At the r²SCAN+rVV10 level, the reaction H* + H* → H2(g) (recombinative desorption) with one atom from each of two neighbouring top atoms that aren't dimerised (SiH-H and SiH-H) on H-covered Ge(001)-2×1, with its top layer of Si (2.56 nm² cell) shows a transition-state interatomic distance of the H–H bond made in the reaction of 0.77 angstrom, a TS bond length of the shorter of the two Si–H bonds that are cleaved of 2.53 angstrom, a TS bond length of the longer of the two Si–H bonds that are cleaved of 2.56 angstrom and a ν_i(TS), lower bound of 366 cm^-1. According to r²SCAN+rVV10, the reaction SiH3* + H* → SiH2* + H2(g) (elimination from an adsorbed fragment; the group's H leaves with the other site's H) at two neighbouring atoms of a step's edge (Si-SiH3 and Si-H) on otherwise H-saturated Si(001)(2×1) containing SB steps without rebonding (in-plane supercell area 4.73 nm²) has a transition-state interatomic distance of the H–H bond made in the reaction of 0.79 angstrom, a TS bond length of the shorter of the two Si–H bonds that are cleaved of 2.25 angstrom, a TS bond length of the longer of the two Si–H bonds that are cleaved of 2.28 angstrom and a ν_i(TS), lower bound of 399 cm^-1. According to r²SCAN+rVV10, the reaction O-H* + HBpin → O-B(pin)* + H2 (HBpin = pinacolborane) on a-SiO2 (4.1 OH/nm²) (in-plane cell area 1.45 nm²) (remark: one patch of a glass that a learned potential made; the slab has a lower form) has a H-H separation at the saddle point (bond formed in the reaction) of 1.06 angstrom, a B–O separation at the saddle point for the bond that forms of 1.48 angstrom, a d_TS(O–H) of the bond cleaved in the reaction of 1.15 angstrom, a d_TS(B–H) of the bond cleaved in the reaction of 1.35 angstrom, a lower bound on the imaginary frequency along the reaction coordinate at the transition state of 745 cm^-1 and a ZPE contribution to the energy of the transition state measured from the separated reactants of -0.08 eV. At the r²SCAN+rVV10 level, the reaction H* + H* → H2(g) (recombinative desorption) with one atom from each of two neighbouring top atoms that aren't dimerised (GeH-H and GeH-H) on H-terminated Ge(001)-(2×1) (in-plane supercell area 2.56 nm²) shows a transition-state interatomic distance of the H–H bond made in the reaction of 0.76 angstrom, a TS bond length of the shorter of the two Ge–H bonds that are cleaved of 2.59 angstrom, a TS bond length of the longer of the two Ge–H bonds that are cleaved of 2.59 angstrom and a ν_i(TS), lower bound of 321 cm^-1. At the r²SCAN+rVV10 level, the reaction H* + H* → H2(g) (recombinative desorption) at neighbouring atoms of two dimers in one row (Si-H and Si-H) on H-covered Si(001)-(2×1) having one Ga atom as the nearest non-bonded neighbour of the reaction site among equivalent top-layer sites (hydrogen-free gallium atom, 2.36 nm² lateral cell) shows a transition-state interatomic distance of the H–H bond made in the reaction of 0.80 angstrom, a TS bond length of the shorter of the two Si–H bonds that are cleaved of 2.28 angstrom, a TS bond length of the longer of the two Si–H bonds that are cleaved of 2.29 angstrom and a ν_i(TS), lower bound of 322 cm^-1. At the r²SCAN+rVV10 level, the reaction H* + H* → H2(g) (recombinative desorption) at two neighbouring atoms of a step's edge (C-H and C-H) on H-saturated 4H-SiC(0001) with single-bilayer steps (in-plane supercell area 2.62 nm²) (remark: the saddle covers only part of the step) shows a transition-state interatomic distance of the H–H bond made in the reaction of 0.94 angstrom, a TS bond length of the shorter of the two C–H bonds that are cleaved of 1.35 angstrom, a TS bond length of the longer of the two C–H bonds that are cleaved of 3.90 angstrom and a ν_i(TS), lower bound of 1147 cm^-1. According to r²SCAN+rVV10, the reaction H(g) + H* → H2(g) (abstraction by a radical) at a surface N atom on H-terminated GaN(000-1) (three out of four top-layer atoms carry H, 1.05 nm² simulation cell) has a transition-state interatomic distance of the H–H bond made in the reaction of 0.87 angstrom, a d(N–H) at the TS (bond cleaved) of 1.37 angstrom and a ν_i(TS), lower bound of 969 cm^-1.